| Crystal | Space group | Theory | net spin moment [μB per atom] |
|---|---|---|---|
| trigonal LaCr(AsO$_{4}$)$_{2}$ | No. 164 | r2SCAN+U | 0.0 |
| orthorhombic Bi$_{2}$ReO$_{6}$ | No. 41 | DFT-r2SCAN | 0.1 |
| hexagonal Zr$_{6}$FeSi$_{2}$ | No. 189 | DFT-r2SCAN | 0.3 |
| monoclinic Ce$_{2}$UTaN$_{4}$ | No. 10 | DFT-r2SCAN | 0.1 |
| cubic La$_{3}$Co$_{4}$Al$_{4}$ | No. 217 | DFT-r2SCAN | 0.0 |
| UBa2Cs3Se6 | C2/m | r2SCAN+rVV10 | 0.0 |
| Y6Co2Cu | Immm | DFT-r2SCAN | 0.0 |
| La4CoTe2 | I4/mmm | r2SCAN+rVV10 | 0.0 |
| cubic LaUBe$_{26}$ | No. 209 | DFT-r2SCAN | 0.1 |
| tetragonal Fe$_{3}$Co$_{4}$Rh | No. 123 | DFT-r2SCAN | 2.2 |
| monoclinic ZnNiF$_{5}$ | No. 15 | r2SCAN+U | 0.0 |
| Sc2HfZn | P4/mmm | DFT-r2SCAN | 0.0 |